amorphous In-Ga-Zn oxide (In:Ga:Zn = 1:4:1), In atom (bonded to 6 O; 3.67 Å from the defect) at interstitial H (charge -1; as a hydroxyl; nearest metals Ga at 2.5 Å, Ga at 2.6 Å, In at 2.8 Å, Ga at 2.8 Å and Ga at 3.6 Å) by HSE06 on r²SCAN geometries (remark: such values missed their lab check, which had only other elements; a learned potential made the glass; metals trap two of the electrons, and in HSE06 such forms are almost never as stable as charge +1) => C_Q(¹¹⁵In) -154 MHz
Sc transport along the (11-22)/[1-100] symmetric tilt grain boundary in hexagonal close-packed Ru by RPBE (remark: the same calculation in r2SCAN missed its lab check) => energy of substitutional Sc relative to the lowest-energy Sc configuration there 0.00 eV, energy of the Sc_Ru–V_Ru pair relative to the most stable Sc state there 1.39 eV
cubic aluminum monophosphide, Al vacancy, in the q = -3 charge state by r²SCAN + T-matrix (remark: not checked against measurements; the defect's scattering is probably a little low; a charged defect's resonance can depend on the cell's size; the change in the bonds probably reaches beyond the atoms calculated; a lower structure may have been missed; this charge state may not be the stable one) => lowest phonon scattering resonance frequency (sharp or broad) from phase-shift analysis 4.9 THz
amorphous Si30B8O72 (borosilicate glass, 4 B : 15 Si), reaction Si-O + NH3 → Si-NH2 + H-O of one molecule with one Si-O bond, one typical bond, r = 1.61 Å, θ(Si–O–Si) = 153°, nearest neighbors of attacked Si: 4 O, of leaving O: 2 Si by transition-state theory on r²SCAN+rVV10 (remark: not checked against measurements; the glass is a bond-switching model; other bonds change too; no tunnelling or back reaction) => log10 of the rate in s⁻¹, normalized per bond, at the equilibrium gas loading for 1 bar and 400 °C -7.0, log10 of the rate in s⁻¹, normalized per bond, at the equilibrium gas loading for 1 bar and 900 °C -1.7
clean AlAs(001)-c(4×4)β, reaction AsH3(g) → AsH2* + H* (dissociative adsorption) at the two atoms of one dimer (bare As and bare As), the dimer is the middle one of its block, 1.28 nm² cell by rev-vdW-DF2//r²SCAN+rVV10 (remark: not checked against measurements; other bonds change too) => energy change on forming the product from the separated reactants 0.91 eV
amorphous SiO2 with 4.1 OH per nm², those unreacted O-H bonds that were held in place (2 per cell) around the step O-H* + (O)2HfCl2* → (O)3HfCl* + HCl (earlier: HfCl4 binds at O-H and loses Cl as HCl, then the grafted group loses Cl as HCl to another O-H), 1.5 nm² cell by finite-field PBEsol (remark: not checked against measurements; one small patch, and a learned potential made the glass; each bond is taken as a local mode) => ΣI_IR of their stretches (before the step, E ∥ surface normal) 13 km/mol
PtSSe/PtS2 heterobilayer (top/bottom) in AbC/AcB stacking, upper layer S-Pt-Se bottom to top, stacking written from the bottom layer up, anion sites capitalized, lattice mismatch fully accommodated by strain by HSE06 on r²SCAN+rVV10 geometries (remark: not checked against measurements) => theoretical electronic band gap 1.64 eV
interstitial O near the interface of SiO2 on 4H-SiC(11-20), 0.6 Å into the amorphous SiO2 from interface 1, bonded to 2 Si at charge +2, bonded to 2 Si at charge -2 by TASK (remark: one site in one model; its rebonding leaves an atom further out short of a bond; the defect moves or rebonds away from this site; its depth differs with its charge; the same calculation in HSE06 missed its lab check) => defect effective U parameter centered on charge state 0 1.81 eV
oxygen vacancy with incorporated sulfur near the interface between amorphous ZrO2 and the amorphous Al2O3 beneath it, 0.1 Å from interface 1 on the amorphous Al2O3 side by TASK (remark: one site in one model; one charge is only metastable; includes a wider rearrangement of the stack; an unsure charge correction; the same calculation in HSE06 missed its lab check) => defect level (+3/+2) above E_V of a-ZrO2 -0.26 eV
near-interface Ge dangling-bond defect backed by one Ge and two O in GeO2 on Ge(001) (model 2), 1.1 Å into the amorphous GeO2 from interface 1, total charge 0, reaction: Ge-H → bare Ge + H on a nearby anion by r2SCAN (remark: one path at one site in one model; the products have a lower arrangement; only H's modes are counted; not checked against measurements) => ΔE_ZPE‡ (forward, H) -0.086 eV, change in forward barrier height due to zero-point energy, deuterated -0.061 eV, ZPE correction to the reverse activation energy (H) -0.161 eV, zero-point energy correction to the reverse barrier for deuterium -0.114 eV, zero-point energy of the products minus that of the reactants, with hydrogen 0.075 eV, zero-point energy correction to the reaction energy, with deuterium 0.053 eV
a-In–Ga–Zn–O with cation ratio In:Ga:Zn = 3:2:1, Zn atom (bonded to 4 O; to 5 O without the defect; 2.21 Å from the defect) at an O vacancy (charge 0; the missing O was bonded to 1 In, 1 Ga and 2 Zn; nearest metals In at 1.7 Å, Zn at 1.9 Å, Zn at 2.2 Å, Ga at 2.6 Å and In at 3.6 Å) by HSE06 on r²SCAN geometries (remark: such values missed their lab check; a learned potential made the glass; includes a lasting rearrangement of the glass) => zinc-67 quadrupolar coupling C_Q 13.2 MHz
substitutional H at the Si site 5.0 Å below the Si/Ti-terminated TiSi(210) surface, axes b < c < a, H sits at the side of the vacancy, whose formation is included by rev-vdW-DF2 (remark: this method missed its lab check on pure metals) => ΔE_sub for H replacing Si, gas-phase ½ H2 and solid Si references 1.84 eV
In-Zn-O in the amorphous phase (In:Zn at. ratio 1:2), O atom (bonded to 1 In and 3 Zn; 3.62 Å from the defect) at an O vacancy holding one H (charge -1; as H on metal; the missing O was bonded to 2 In and 2 Zn; nearest metals In at 1.9 Å, Zn at 2.1 Å, Zn at 2.1 Å, In at 2.2 Å and Zn at 3.5 Å) by HSE06 on r²SCAN geometries (remark: such values missed their lab check; a learned potential made the glass; it may ionize in a larger cell; metals trap two of the electrons, and in HSE06 such forms are almost never as stable as charge +1) => ¹⁷O quadrupolar coupling constant C_Q 2.62 MHz
zinc blende gallium monoarsenide, Se_As–Vac_Ga pair, charge -1, spin 1/2, about Cs symmetry, nucleus: As with 4 Ga at 2.45 to 2.47 Å, 4.16 Å from the atom with the most spin, mean of 2 alike by r²SCAN on HSE06 geometries (remark: probably depends on the cell's size) => spin density integrated over the atom's Voronoi cell 0.023 electrons
reaction Cu(cyclo[CH2CH2CHCHCH2CHCHCH])(hfac)* → Cu(hfac)* + cyclo[CH2CH2CHCHCH2CHCHCH]* on Al/Cu-terminated θ-CuAl2(101), hfac: hexafluoroacetylacetonate by RPBE//rev-vdW-DF2 (remark: this method puts whole depositions too far uphill; a bond is so stretched that an adsorbate may be little more than its pieces) => ΔE of reaction with adsorbates at infinite separation -0.66 eV
Os monomer on monolayer WSe2 by transition-state theory on r²SCAN+rVV10 (remark: this method missed its lab check on barriers; the adatom is metastable, as it's lower once it enters or rearranges the surface; assumes that the spin changes freely along the path) => rate constant k_hop(25 °C) per path, easiest direction 3.3e-05 s⁻¹, rate constant k_hop(100 °C) per path, easiest direction 0.13 s⁻¹, rate constant k_hop(250 °C) per path, easiest direction 1600 s⁻¹, rate constant k_hop(400 °C) per path, easiest direction 290000 s⁻¹
bare Rh(111), band of the antisymmetric C-H stretch of CH3 bonded to two Rh (one mode per cell) at the reacting site before the step Me* + H* → CH4 (earlier: CH4 dissociates at a bond to H), 1.0 nm² cell by rev-vdW-DF2 => ⟨d⟩ of the stretching bonds 1.103 angstrom
gaseous Pt(C2H5)I(PF3)3 by ωB97X-D3(BJ) => electric dipole moment 3.61 D
an O vacancy with added 2 H near the interface of Al2O3 on Ga-terminated GaAs(001), 0.1 Å into the amorphous Al2O3 from interface 1, the upper cation-terminated (001) face of GaAs against Al2O3 by HSE06 (remark: one site in one model; includes a wider rearrangement of the stack; a lower structure may be missing; not checked against measurements) => binding energy (positive if bound) relative to 2 separate atoms of interstitial H 5.5 Å into the amorphous Al2O3 (Fermi level at mid-gap of GaAs) 0.03 eV, binding energy (positive if bound) relative to 2 separate atoms of interstitial H 5.5 Å into the amorphous Al2O3 (Fermi level at the CBM of GaAs) 1.91 eV
amorphous In-Ga-Zn oxide (In:Ga:Zn = 1:2:1), Zn atom (bonded to 4 O; 2.70 Å from the defect) at an O vacancy holding one H (charge -1; as H on metal; the missing O was bonded to 1 In and 2 Ga; nearest metals Ga at 1.9 Å, In at 2.0 Å, Ga at 2.5 Å, Zn at 2.7 Å and In at 3.1 Å) by r2SCAN (remark: not checked against measurements; a learned potential made the glass; metals trap two of the electrons, and in HSE06 such forms are almost never as stable as charge +1; includes a lasting rearrangement of the glass; without the cell's charged background, about 0.2 eV higher per unit of positive charge; with the core hole its sign may differ) => initial-state Zn 1s core-level binding energy shift relative to the Zn average in the defect-free film -0.17 eV, initial-state contribution to the Zn 1s binding energy shift, referenced to the same atom with no defect present 0.04 eV
gas-phase dissociative ionization e⁻ + Hf(OMe)4(SMe2) → Hf(OMe)4 + Me2S⁺ + 2 e⁻ by PBE0-D3(BJ)//ωB97X-D3(BJ) (remark: not checked against measurements) => 0 K thermochemical threshold energy 8.84 eV
amorphous HfO2 with a surface fluorine density of 6.7 nm⁻², surface Hf atom (bonded to 5 O and F; 4.0 Å below the adsorbate-free surface's top heavy atom) beside reacted SiCl4 (split into Cl3Si (on O) and Cl (on Hf)), surface coverage 0.84 nm⁻² by HSE06 ΔSCF on r²SCAN+rVV10 geometries (remark: its lab check passed, but had no case like this; one small patch, and a learned potential made the glass; the surface is metastable, as it has a lower form; other products may be lower; less sure for a transition metal in a compound) => ΔBE(Hf 4f7/2) vs. the substrate peak 0.69 eV
a-In–Ga–Zn–O with cation ratio In:Ga:Zn = 4:1:1, O atom (bonded to 2 In and 1 Ga; 3.83 Å from the defect) at an O vacancy holding one H (charge -1; as H on metal; the missing O was bonded to 1 In and 2 Ga; nearest metals Ga at 1.6 Å, In at 1.7 Å, Ga at 2.1 Å, In at 3.5 Å and In at 3.6 Å) by r2SCAN (remark: such values missed their lab check; a learned potential made the glass; it may ionize in a larger cell; metals trap two of the electrons, and in HSE06 such forms are almost never as stable as charge +1) => ¹⁷O quadrupolar coupling constant C_Q 5.01 MHz, electric field gradient asymmetry parameter 0.80
wurtzite zinc monoxide, Ag_Zn, minimum-energy configuration at every charge state by HSEsol (remark: not checked against measurements) => minimum principal component of the elastic dipole tensor for q = 0 (positive = expansive) 4.4 eV, intermediate eigenvalue of the elastic dipole tensor in charge state 0 (positive for lattice expansion) 7.6 eV, highest principal component of the elastic dipole tensor, P_max (charge state 0, positive for expansion of the host) 7.6 eV
amorphous-phase Ga2O3, Ga atom (neighbours O at 1.77, 1.84, 1.89 and 1.93 Å; nearest metal Ga at 3.11 Å; 2.41 Å from the defect) at interstitial H (charge +1; as a hydroxyl; nearest metals Ga at 2.4 Å, Ga at 2.5 Å, Ga at 2.7 Å, Ga at 3.0 Å and Ga at 3.5 Å) by r²SCAN ΔSCF (remark: not checked against measurements; a learned potential made the glass; includes a lasting rearrangement of the glass; without the cell's charged background, about 0.2 eV higher per unit of positive charge) => ΔBE(Ga 2p) relative to the Ga mean in the defect-free film -0.30 eV
N-adsorbed NiSi(010) (14.2 atoms/nm² on the bare surface, Pnma setting with b shortest), removal of one surface atom as Ni(g), cell area 1.13 nm² by rev-vdW-DF2//r²SCAN+rVV10 (remark: not checked against measurements; a rebuilt layer, which a real surface needn't reach; an upper bound; the starting surface has a lower form) => minimum removal energy over the sites sampled, any ligands coming from the surface 4.95 eV
bilayer of MoSiGeN4 (N-Ge-N-Mo-N-Si-N from the bottom) on MoSi2N4 in AbBcBbA CaAbAaC stacking, stacking written from the bottom layer up, anion sites capitalized, lattice mismatch fully accommodated by strain by HSE06 on r²SCAN+rVV10 geometries (remark: not checked against measurements) => theoretical electronic band gap 1.65 eV
clean 2×2-reconstructed AlN(0001) with aluminum adatoms, neutral P atom on N's site, simulation cell of area 1.00 nm² by r²SCAN+rVV10 (remark: includes a rearrangement of the surface) => mean length of the P atom's bonds to the host (in the fourth atomic layer) 2.30 Å
NiAl (Pm-3m), I migration by the interstitial mechanism, at rest I takes a site of Al and pushes that atom out by r2SCAN (remark: not checked against measurements; the lowest interstitial has a host atom off its site, which may take a high barrier to reach; the small cell strains the interstitial, raising its energy; the small cell strains the saddle, raising its energy; reaching this path from the most stable site may cost more) => migration barrier for 3D diffusion without ZPE correction 0.69 eV, zero-point-corrected energy barrier to three-dimensional migration 0.68 eV
amorphous Ta3N5, one triplet O2 molecule, at one cell's lowest site, centred 2.32 Å from the nearest atom of the undisturbed glass, closest contact O to Ta 2.23 Å, at rest by r²SCAN+rVV10 (remark: a learned potential made the glass; bonds of the glass change; the search can miss sites where the gas takes an electron or reacts; for the intact gas, which may also react with the glass; the gas is partly an ion, which semilocal DFT favours; some of the gas's spin passes to the glass) => guest harm. vib. freq. (highest, glass fixed) 1030 cm-1, rigid-host harmonic frequency ω of guest mode 2 (in descending order of frequency) 590 cm-1, 3rd highest harmonic frequency of the guest (host atoms fixed) 370 cm-1, rigid-host harmonic frequency ω of guest mode 4 (in descending order of frequency) 320 cm-1, rigid-host harmonic frequency ω of guest mode 5 (in descending order of frequency) 210 cm-1, rigid-host harmonic frequency ω of guest mode 6 (in descending order of frequency) 160 cm-1
Ga in place of one Si atom 5.3 Å below the Si-terminated ZrSi2(021) surface, axes c < a < b by RPBE on rescaled rev-vdW-DF2 geometries (remark: the same calculation in rev-vdW-DF2 missed its lab check on pure metals) => Ga-on-Si defect formation energy E_f (chemical potentials: gas-phase GaH3 − 3/2 H2 for Ga, elemental solid for Si) -0.90 eV
HfO2/SiO2/Si0.75Ge0.25(001) (channel strained to Si), O atom (bonded to 1 Si at 1.62 Å and 1 Al at 1.70 Å with an angle of 139°; bonded to the added Al; at the Si0.75Ge0.25/SiO2 interface at the channel's upper face) at a Si dangling bond (backed by one Ge, one O and one Si) with Al in place of the Si (charge 0; 0.7 Å into the Si0.75Ge0.25 from the Si0.75Ge0.25/SiO2 interface at the channel's upper face) in a stack by HSE06 ΔSCF (remark: atoms' shifts narrowly missed their lab check; one small model of the interface; the alloy is an ordered stand-in) => change in the same atom's O 1s binding energy on introducing the defect -0.65 eV